intermetallic NiPtCu$_{6}$ in P4/mmm, No. 123
functional: PET-OMat-S (machine-learned potential)
ΔH$_{mix}$ relative to PtCu$_{3}$ (Pm$\bar{3}$m) and NiCu$_{3}$ (Pm$\bar{3}$m): 7.238 meV/atom